Computed values

compound	theory	result
interface of PbHfO₃ with KNbO₃, (001) orientation, at the in-plane lattice constant of KNbO₃	a dielectric-dependent hybrid with spin–orbit coupling	hole barrier from the first layer into the second 0.704 eV; calculated first layer's gap 3.058 eV; calculated second layer's gap 2.889 eV
RuGe (110) [P2₁3]/Si₂CN₄ (100) [Aea2] stack	r²SCAN+rVV10	work of separation 1.31 J/m²; shortest distance across 1.94 Å; interface dipole -0.17 eV